{"formula": "the gas-phase reaction HfI4 + Si(NH2)(OSiH3)3 → Hf(NHSi(OSiH3)3)I3 + HI", "case": "second reactant: a molecular model of an amino group on oxide; surface modeled: silicon oxynitride", "xc": "ωB97X-D3(BJ)", "bond length r(Hf–I) (reactant 1, reacting bond) [angstrom]": 2.64, "Mayer's bond order for the reacting hafnium-iodine bond in the first-listed reactant": 1.26, "q_Hirshfeld(Hf) in the first reactant [e]": 0.39, "d(H–N) of the reacting bond in the second reactant [angstrom]": 1.01, "Mayer's bond order for the reacting hydrogen-nitrogen bond in the second-listed reactant": 0.93}
{"formula": "gas-phase reaction HfI4 + SiH3NHSiH3 → Hf(N(SiH3)2)I3 + HI", "case": "second reactant: a molecular model of an imide bridge; surface modeled: silicon nitride", "xc": "ωB97X-D3(BJ)", "bond length r(Hf–I) (reactant 1, reacting bond) [angstrom]": 2.64, "Mayer's bond order for the reacting hafnium-iodine bond in the first-listed reactant": 1.26, "q_Hirshfeld(Hf) in the first reactant [e]": 0.39, "d(H–N) of the reacting bond in the second reactant [angstrom]": 1.01, "Mayer's bond order for the reacting hydrogen-nitrogen bond in the second-listed reactant": 0.91}
{"formula": "gas-phase ligand-exchange reaction HfI4 + Al(CH3)3 → Hf(CH3)I3 + Al(CH3)2I", "xc": "ωB97X-D3(BJ)", "bond length r(Hf–I) (reactant 1, reacting bond) [angstrom]": 2.64, "Mayer's bond order for the reacting hafnium-iodine bond in the first-listed reactant": 1.26, "q_Hirshfeld(Hf) in the first reactant [e]": 0.39, "d(Al–C) of the reacting bond in the second reactant [angstrom]": 1.96, "Mayer's bond order for the reacting aluminum-carbon bond in the second-listed reactant": 1.05, "Hirshfeld charge on Al in the second reactant [e]": 0.59}
{"formula": "gas-phase reaction HfI4 + cyclo[OSiH2OSiH2OSiH2] → Hf(OSiH2OSiH2OSiH2I)I3", "case": "second reactant: a molecular model of a siloxane ring of three Si; surface modeled: silica", "xc": "ωB97X-D3(BJ)", "remark": "the new group bends back onto the metal, which a surface may not allow; the bond is only partly broken in the product", "r_Hf–I (broken bond, product geometry) [angstrom]": 3.12, "Hf-I Mayer BO (cleaved bond, product)": 0.34, "r(Hf–O) for the bond formed in the product [angstrom]": 1.91, "Hf–O Mayer bond order in the product (new bond)": 1.09, "r(Si–I) for the bond formed in the product [angstrom]": 2.46, "Si–I Mayer bond order in the product (new bond)": 1.00}
{"formula": "gaseous HfI4⁻", "case": "doublet, anion of: hafnium tetraiodide", "xc": "ωB97X-D3(BJ)", "Hf–I distance (center to ligand) [angstrom]": 2.733, "minimum I-Hf-I angle [°]": 101, "maximum bond angle θ(I-Hf-I) [°]": 127}
{"formula": "TS for the gas-phase reaction of HfI4 with Si(OCH3)(OSiH3)3 to give Hf(CH3O)I3 and SiI(OSiH3)3", "case": "singlet path; second reactant: a molecular model of a methoxy group; surface modeled: silica", "xc": "ωB97X-D3(BJ)", "remark": "another of the model's groups binds in the highest saddle, which may lie too low", "breaking Hf–I bond length [angstrom]": 2.95, "breaking-bond Hf-I MBO": 0.59, "breaking Si–O bond length [angstrom]": 1.76, "breaking-bond Si-O MBO": 0.80, "d(Hf–O) of the forming bond [angstrom]": 2.17, "Hf–O Mayer bond order (forming bond)": 0.49}
{"formula": "gas-phase reaction HfI4 + SiH(OSiH3)3 → Hf(Si(OSiH3)3)I3 + HI", "case": "second reactant: a molecular model of a hydride; surface modeled: silica", "xc": "ωB97X-D3(BJ)", "bond length r(Hf–I) (reactant 1, reacting bond) [angstrom]": 2.64, "Mayer's bond order for the reacting hafnium-iodine bond in the first-listed reactant": 1.26, "q_Hirshfeld(Hf) in the first reactant [e]": 0.39, "d(H–Si) of the reacting bond in the second reactant [angstrom]": 1.47, "Mayer's bond order for the reacting hydrogen-silicon bond in the second-listed reactant": 0.97}
{"formula": "the transition state of the gas-phase reaction HfI4 + cyclo[OSiH2OSiH2OSiH2] → Hf(OSiH2OSiH2OSiH2I)I3", "case": "singlet path; second reactant: a molecular model of a siloxane ring of three Si; surface modeled: silica", "xc": "ωB97X-D3(BJ)", "breaking Hf–I bond length [angstrom]": 2.79, "breaking-bond Hf-I MBO": 0.69, "breaking Si–O bond length [angstrom]": 1.94, "breaking-bond Si-O MBO": 0.57, "d(Hf–O) of the forming bond [angstrom]": 2.12, "Hf–O Mayer bond order (forming bond)": 0.55}